According to DFT-LDA, a nanosheet of TiSSe has a WF of 5.67 eV.

According to GGA-PBE, AgCuS2 in P21/c, monoclinic ((001) in-plane biaxial strain of +1.5%) has an average volume per atom of 20.0 Å³/atom.

At the rev-vdW-DF2 level, Ge2As2Te5 in P-3m1, trigonal (at 6 GPa) shows a volumetric strain of -9.721 %.

At the MACE-MPA-0 (machine-learned potential) level, R8 Si in R-3 (remark: doubtful: this method may have relaxed the cell to another structure than the given one) shows a compression modulus of 67 GPa. Measurements on it find a bulk modulus of 108 GPa (Si-XII (r8), pressure derivative fixed at 5, compression).

According to HSE06@PBE, GeSi2 in C2/m, monoclinic (+3% strain along [100], no Poisson relaxation) has a calculated bandgap of 0.85 eV.

At the GGA-PBEsol level, MnGa in Pm-3m shows an average volume per atom of 12.5 Å³/atom.

At the GGA-PBE level, ordered In0.5Ga1.5O3 in R-3, rhombohedral shows a lattice constant a of 5.187 Å, a cell parameter along the c axis of 27.87 Å, a crystallographic density Dx of 6.443 g cm⁻³ and an average nearest-neighbor distance of 1.980 Å.

At the GGA-PBEsol level, HfZr3Ti2N6 in P-3m1 (+1% uniaxial strain along [11-20]) shows an average volume per atom of 11.0 Å³/atom.

According to PW91, ordered Hf0.25Zr0.5Ti0.25O2 in P-4m2, tetragonal (remark: doubtful: it includes the strain energy of another functional's geometry) has a formation energy of -3.32 eV/atom.

According to GGA-PBEsol, a nanosheet of ZrSSe (biaxially strained in plane by +1.6%) (remark: doubtful) has an E_vac − E_CBM of 5.09 eV.

At the rev-vdW-DF2 level, Pb4SSe3 in Pmm2 (remark: doubtful) shows a CBM effective mass of 0.14 m₀.

At the PBE+D3(BJ) level, YAsSe2Te2 in P-6m2, hexagonal shows a D(E) averaged from about 0.2 eV below to about 0.2 eV above EF of 0.616 states/eV per atom.